Computed values

Task: estimate the vdW-DF-cx result for Al substituting for Zn (site 5 of 5) in Cd3Zn5O8 in P3m1 (1 in 15) (remark: doubtful: it includes the strain energy of another functional's geometry).
Answer: energy of substitution -3.1 eV